[HSE06 with spin–orbit coupling] Rb3Sc(OH)6 (R-3c), electrons: absolute Seebeck coefficient S(T = 900 K) at doping level N = 1e+18 cm⁻³ = -551 uV/K, absolute Seebeck coefficient S(T = 900 K) at doping level N = 1e+19 cm⁻³ = -354 uV/K, absolute Seebeck coefficient S(T = 900 K) at doping level N = 1e+20 cm⁻³ = -170 uV/K
[r²SCAN] FePt₃O₈ (P6₃mc), T = 600 K: median group velocity vg of the heat carriers in the most thermally resistive direction = 1.6 km s⁻¹, median lifetime of phonons carrying heat along the worst-conducting direction = 27 ps
[r²SCAN] CaInF5 (C2/c): √⟨u_a²⟩ of F at 298 K = 0.158 Å, root mean square displacement (RMSD) of F along the crystallographic b axis at 298 K = 0.152 Å, rms displacement of F along c at 298 K = 0.170 Å
[r²SCAN+rVV10] InSbTe₃ (P2₁/m), T = 300 K: phonon frequency below which 50% of the heat is carried = 25 cm⁻¹, phonon frequency below which 90% of the heat is carried = 74 cm⁻¹
[HSE06 with spin–orbit coupling] BaZnS2 (Pnma), holes: absolute Seebeck coefficient S(T = 300 K) at doping level N = 1e+18 cm⁻³ = 515 uV/K, absolute Seebeck coefficient S(T = 300 K) at doping level N = 1e+19 cm⁻³ = 319 uV/K, absolute Seebeck coefficient S(T = 300 K) at doping level N = 1e+20 cm⁻³ = 143 uV/K, absolute Seebeck coefficient S(T = 300 K) at doping level N = 1e+21 cm⁻³ = 39 uV/K
[r²SCAN] Ru5Si3 (Pbam), at 600 K: size of cubic forces relative to harmonic forces in per cent for classical thermal motion = 22, 4ph percentage of the scattering rate of heat-carrying modes = 12, 100 × κC/(κP + κC) = 27
[r²SCAN+rVV10] ordered CdGeAs₁.₅P₀.₅ (C2), T = 600 K: ω at 50% κph accumulation (100 nm grains) = 44 cm⁻¹, ω at 90% κph accumulation (100 nm grains) = 121 cm⁻¹
[r²SCAN] ordered MgHf₀.₅Zr₀.₅N₂ (P2/m), T = 600 K: median mean free path (MFP) of heat-conducting phonons = 15 nm, median group velocity vg of the heat carriers = 4.0 km s⁻¹, median τph (heat carriers) = 3.7 ps